Simulation summary

single Ti atom inserted into an amorphous SiCN:H network with 39 at.% H, charge +3, mean over cells' lowest sites
functional: DFT (r2SCAN)
remark: this method missed its lab check; the glass is a bond-switching model
distance from Ti to its nearest atom: 1.96 Å

Ge (space group Fd-3m, #227), Ti substituting for Ge at the 90° Shockley partial, Burgers vector 1/6⟨112⟩, line along ⟨110⟩, glide plane (111), core structure: glide set, with the single-period reconstruction, one defect per 16.1 Å of line
functional: DFT (r2SCAN)
distance from Ti to its nearest atom (in the bulk, charge -1): 2.51 Å
Löwdin charge of Ti (in the bulk, charge -1): 0.87 e
Hirshfeld moment of Ti (in the bulk, charge -1): 0.84 μB

an extra Ti atom in amorphous Si3N4, charge +2, mean over cells' lowest sites
functional: DFT (r2SCAN)
remark: this method missed its lab check; a learned potential made the glass; the guest binds to a flaw of the glass in some cells; charge or spin leaves the guest in some cells
distance from Ti to its nearest atom: 1.93 Å